Simulation summary

At the r²SCAN with HSE06 band edges level, the point defect Fe_Si in 4H-carborundum (on the 2b site with 4 C neighbours at a mean 1.89 Å) (remark: a further charge may be stable; this method missed its lab check) shows a highest stable charge state of 2 e.